Computed values

1. silicon-rich hydrogenated amorphous silicon nitride (SiN:H) with 13% H (modelled as Si52N56H16), reaction Si-H + H2O → Si-OH + H2 of one molecule with one Si-H bond, at one 1.49 Å bond picked for a low transition state, with the attacked Si bonded to 1 H, 2 N and 1 Si, and the leaving H to 1 Si: PBE0-D3(BJ) on r2SCAN+rVV10 geometries (remark: the same calculation in r2SCAN+rVV10 missed its lab check on reaction energies; the glass is a bond-switching model) reaction energy ΔE (from the isolated molecule and bare glass, byproduct released as gas, negative if favorable) -1.06 eV